Computed values

At the r²SCAN level, CaLaV2O6 (space group Pm) shows a Curie–Weiss temperature of -27 K.
According to r²SCAN, Cr1 Mo1 Ni1 Ru1 (space group No. 47) has a Curie–Weiss temperature of 482 K, a spin-wave velocity v$_{sw}$ (maximum) of 32 km/s and a smallest spin wave velocity of 16 km/s.